CuCmS2 (P2_1/c, no. 14) by DFT (r2SCAN) -> Cm-site μ_spin magnitude (incl. SO coupling) 6.52 μ_B
CdCuTl2F6 (I4/mmm, no. 139) by DFT (r2SCAN) -> Cu spin moment magnitude (with SOC) 0.77 μ_B
VLiTe2 (C2/m, no. 12) by DFT (r2SCAN) -> V spin moment magnitude (with SOC) 2.15 μ_B, spin contribution to the total magnetic moment with SOC 2.10 μB per formula unit
PaCr2Na2S6 (C2/m, no. 12) by DFT (r2SCAN) -> Cr spin moment magnitude (with SOC) 3.03 μ_B, Pa spin moment magnitude (with SOC) 0.38 μ_B, spin contribution to the total magnetic moment with SOC 6.94 μB per formula unit
NiZnPb2O6 (R3, no. 146) by r²SCAN+U -> Ni spin moment magnitude (with SOC) 1.68 μ_B
SrAlOsO5 (C2/c) by DFT (r2SCAN) -> Os spin moment magnitude (with SOC) 1.12 μ_B
Nb3I7Br (Cm, no. 8) by r²SCAN+rVV10 -> Nb spin moment magnitude (with SOC) 0.18 μ_B
SnMn4Ti (F-43m, no. 216) by DFT (r2SCAN) -> Mn spin moment magnitude (with SOC) 2.82 μ_B
CoHf4S8 (C2/m) by DFT (r2SCAN) -> Co spin moment magnitude (with SOC) 1.85 μ_B, spin contribution to the total magnetic moment with SOC 1.89 μB per formula unit
ReTl2F6 (P-3m1, no. 164) by DFT (r2SCAN) -> Re spin moment magnitude (with SOC) 1.44 μ_B